Calculated properties

α-cristobalite SiO<sub>2</sub>(101) slab bearing 4.9 single silanols (≡Si-OH) per square nanometer of surface, band of the Si-O stretch of OH bonded to Hf and Si (one mode per cell) at the reacting site before the step O-HfCl3* + H2 → O-HfHCl2* + HCl (earlier: HfCl4 binds at O-H and loses Cl as HCl), 1.6 nm² cell by DFT (PBEsol) => bond length averaged over the stretching bonds 1.685 angstrom
(0001) face of beta-Si<sub>3</sub>N<sub>4</sub> carrying 6.0 NH<sub>2</sub> sites and 6.0 NH sites per nm², band of the C-N stretch of N bonded to C and Mo (mixed with the Mo-N stretch of N bonded to C and Mo; the higher in wavenumber of 2 such; one mode per cell) at the reacting site after the step N-H* + Mo(NtBu)2(NMe2)2 → N-Mo(NtBu)2(NMe2)* + HNMe2, 1.5 nm² cell by r²SCAN+rVV10 (remark: the product may have lower forms) => bond length averaged over the stretching bonds 1.437 angstrom, Cartesian interatomic force constant along the bond 16.5 eV/Å², contribution of the assigned motion to the band 50 %
otherwise H-covered Si(110), band of the Ge-Cl stretch of Cl bonded to Ge (one mode per cell) at the reacting site after the step SiH2Cl2(g) → SiH2Cl* + Cl* (at two bonded surface atoms (bare Ge and bare Ge)), 1.3 nm² cell by DFT (PBEsol) (remark: the product may have lower forms) => bond length averaged over the stretching bonds 2.207 angstrom
clean Ru(0001) surface, band of the C-H stretch of CH3 bonded to Ru and Si (the higher in wavenumber of 2 such; 2 modes per cell) at the reacting site before the step SiMe3* → SiMe2* + Me* (earlier: SiMe3(NMe2) dissociates at its bond to NMe2), 1.0 nm² cell by DFT (PBEsol) => bond length averaged over the stretching bonds 1.103 angstrom
hydroxylated (-111)-oriented monoclinic HfO<sub>2</sub> surface with 2.3 × 10¹⁴ terminal and 2.3 × 10¹⁴ bridging OH per cm², band of the Hf-O stretch of OH bonded to Hf (mixed with the motion of the slab's own bonds; torsion of OH bonded to Hf; one mode per cell) at the reacting site before the step O-H* + ZrCl4 → O-ZrCl3* + HCl, 1.3 nm² cell by rev-vdW-DF2 => bond length averaged over the stretching bonds 2.050 angstrom